| formula | case | method | vertical position of Ti above the clean surface's outermost atoms [Å] | off-centre displacement of the titanium atom [Å] | shortest Ti–Si distance [Å] | partial charge on Ti from Bader analysis [e] | largest shift in a host atom's position [Å] |
|---|---|---|---|---|---|---|---|
| one titanium atom incorporated on the zirconium sublattice of ZrSi<sub>2</sub> at 1.1 Å below the silicon-terminated (021) face | axes c < a < b | rev-vdW-DF2 | -1.24 | 0.15 | 2.63 | 1.18 | 0.14 |